Computed values

crystal & case & functional & remark & quadrupole coupling C_Q of ¹⁷O [MHz] \\
\hline
amorphous In-Ga-Zn-O (In:Ga:Zn = 3:2:1) & O atom (bonded to 3 In and 1 Ga; 2.65 Å from the defect) at interstitial H (charge +1; as a hydroxyl; nearest metals Ga at 2.4 Å, In at 2.5 Å, In at 2.8 Å, In at 2.9 Å and In at 3.0 Å) & HSE06 on r²SCAN geometries & such values missed their lab check; a learned potential made the glass & -2.91 \\